Computed values

CaCu2Sn2 [C2/m, monoclinic] was studied in PBEsol, where its bulk modulus equals 70 GPa.
Mg2LaAg [F-43m] was studied in SevenNet-l3i5 (machine-learned potential), where its volume equals 25 Å³ per atom.
Within PBEsol on HSE06 bands+SOC, YScAl2N4 [R3m] is found to have an electron mobility at 300 K (mean over directions) of 349.8 cm²/(V s), an electron mobility at 300 K (in the basal plane) of 383.2 cm²/(V s), an electron mobility at 300 K (along c) of 283.2 cm²/(V s), an electron mobility at 300 K (in the strained plane, on average) of 333.2 cm²/(V s), an electron mobility at 300 K (normal to the strained plane) of 383.2 cm²/(V s) and a hole mobility at 300 K (mean over directions) of 302.8 cm²/(V s).
Within LDA, Ta3CrMo2Co3Pt3 [P-1, triclinic] (remark: doubtful: it includes the strain energy of another functional's geometry) is found to have an energy of formation of -0.3 eV per atom.
Within LDA, TiCu2Ga [P4/mmm, tetragonal] is found to have a lowest optical phonon at the zone centre (negative if imaginary) of 129.0 cm⁻¹.
BaRhInSn [R3m, rhombohedral] was studied in PBEsol (remark: without LO-TO splitting), where its top optical phonon equals 168 cm⁻¹.
Within MACE-MPA-0 (machine-learned potential), ordered InP0.2Sb0.8 [R3m, rhombohedral] is found to have an energy of formation of -0.1 eV per atom.
Within PBEsol, HfTi2 [P6/mmm, hexagonal] (remark: without LO-TO splitting) is found to have a top optical phonon of 181 cm⁻¹.